Calculated properties

compound  space group  case  functional  remark  result
TiV2Ru  F-43m, #216  at 9 GPa  WC  -  density of states within about 0.2 eV of the Fermi level 1.095 states/eV per atom; mean Fermi velocity 3.949 10⁵ m/s
CuZnGe  F-43m, #216  -  rev-vdW-DF2  -  density of states within about 0.2 eV of the Fermi level 0.324 states/eV per atom; mean Fermi velocity 10.75 10⁵ m/s
GeSi4C4Sn  P3m1  -  HSE06  -  density of states within about 0.2 eV of the Fermi level 0.087 states/eV per atom
Cu3Ni3Sn2  Fmmm, #69  -  OFR2  -  density of states within about 0.2 eV of the Fermi level 0.568 states/eV per atom
Ag2B  P6_3/mmc, #194  -  SCAN  -  density of states within about 0.2 eV of the Fermi level 0.334 states/eV per atom
Mn2CoGe  F-43m, #216  +3% shear strain between [110] and [001]  PBEsol  doubtful  density of states within about 0.2 eV of the Fermi level 0.829 states/eV per atom; mean Fermi velocity 1.250 10⁵ m/s; spin polarisation near the Fermi level 97.18 %; largest spin moment on one atom 2.626 μB; energy relative to the unstrained cell 4.584 meV/atom; shear stress 4.375 GPa
Mg2ScPt3  P4/mmm, #123  -  HSE12  -  density of states within about 0.2 eV of the Fermi level 0.211 states/eV per atom
Sc4Au3Cd  R-3m  at 3 GPa  HSE06  -  density of states within about 0.2 eV of the Fermi level 0.480 states/eV per atom
TiRh2  Cmmm, #65  +1% biaxial strain in the (001) plane, other dimensions held  r2SCAN+SOC  -  density of states within about 0.2 eV of the Fermi level 0.668 states/eV per atom; energy relative to the unstrained cell 4.499 meV/atom; mean in-plane stress, positive in tension 4.898 GPa
Ca2Cu2BiAs  P-6m2, #187  -  r²SCAN  -  density of states within about 0.2 eV of the Fermi level 0.142 states/eV per atom
MnCo2Al  Fm-3m, #225  -  AM05  doubtful: the average over energy may be far from the value at the Fermi level itself, and can even change the other way  density of states within about 0.2 eV of the Fermi level 0.575 states/eV per atom
RuPdNi2  P4/mmm, #123  -  HISS  doubtful: a missing or small moment may come from starting with too little spin, or none  density of states within about 0.2 eV of the Fermi level 0.697 states/eV per atom; mean Fermi velocity 5.000 10⁵ m/s; shear modulus (Hill average) 96.22 GPa; Young's modulus (Hill average) 254.3 GPa; elastic constant C11 340.2 GPa; elastic constant C12 170.5 GPa
Ru7Rh  Cmm2, #35  -  TM  -  density of states within about 0.2 eV of the Fermi level 0.840 states/eV per atom
V3ZnCu  I4mm, #107  -  MS-B86bl  -  density of states within about 0.2 eV of the Fermi level 0.681 states/eV per atom
Ni6In2C  Fm-3m, #225  -  MS-PBEl  -  density of states within about 0.2 eV of the Fermi level 0.653 states/eV per atom
VSe2  P6_3/mmc, #194  on the lattice of VS2  r2SCAN+D3(BJ)+SOC  -  density of states within about 0.2 eV of the Fermi level 0.188 states/eV per atom; largest spin moment on one atom 0.958 μB; largest orbital moment on one atom, in size 0.004 μB